At the rev-vdW-DF2 level, Al(CH$_3$)$_3$Cl on Al-terminated NiAl(100) (remark: a bond is so stretched that an adsorbate may be little more than its pieces; some starts fell apart, so it may be short-lived) shows a minimum adsorbate–surface Al–Ni distance of 2.58 angstrom, a d$_{min}$(Al_ads-Al_surf) of 2.64 angstrom, a minimum adsorbate–surface C–Al distance of 2.13 angstrom, a minimum adsorbate–surface Cl–Al distance of 2.24 angstrom and a longest intra-adsorbate Al-C bond length of 2.28 angstrom.